Computed values

## InAl2N3 in I-4m2, +3% uniaxial strain along [110], other dimensions held
HSE06 hybrid DFT results
theoretical minimum direct band gap: 2.728 eV

## TaTe4 in P4/mcc, [110], [001] shear strain component = +1.12%
HSE06 hybrid DFT results
E_strain: 0.177 meV atom⁻¹
shear stress component: 0.171 GPa